Ir2Co5 (space group R-3m) by PBEsol -> spin polarisation in the vicinity of the Fermi level -25.07 %, highest spin magnetic moment among all atomic sites 1.711 μ_B
PuIn2 (space group Fd-3m) by LDA -> spin polarisation in the vicinity of the Fermi level 83.21 %, polycrystalline shear modulus in the Voigt-Reuss-Hill approximation 26.68 GPa, Young's modulus (Voigt–Reuss–Hill average) 71.23 GPa, C11 119.2 GPa, C12 48.46 GPa, C44 22.06 GPa